First-principles data

| formula | symmetry | method | mean electron mass [m_e] |
|---|---|---|---|
| ScPS4 | P21/c | r²SCAN+rVV10 | 2.30 |
| TlRuF5 | C2/c | r2SCAN | 15.00 |
| Cr(C3H6O)2(SCN)2 | P-1 | r²SCAN+rVV10 | 4.70 |
| MnTcCl6 | C2 | r²SCAN+U+rVV10 | 3.50 |
| KTl2F8 | C2/m | r2SCAN | 5.20 |
| Cs2Ag(CO3)2 | C2/m | r2SCAN | 0.54 |
| C4HN5 | P21/c | r²SCAN+rVV10 | 2.70 |
| Rb3Na3CrBr8 | C2/m | r²SCAN+U+rVV10 | 5.90 |
| ZnAlPSe | R3m | r2SCAN | 0.38 |
| RbMnSbI6 | P312 | r²SCAN+U+rVV10 | 1.20 |
| TeO2 | Pnma | r²SCAN+rVV10 | 0.42 |
| C14H16MnN2O6 | P21/c | r²SCAN+rVV10 | 4.20 |
| Cs2UI5Br | Cm | r²SCAN+U | 30.00 |
| NiTiO3 | P1 | r²SCAN+U | 12.00 |
| Rb2TlHoF6 | I4/m | r2SCAN | 1.30 |
| SrGa2O4 | Ama2 | r2SCAN | 0.39 |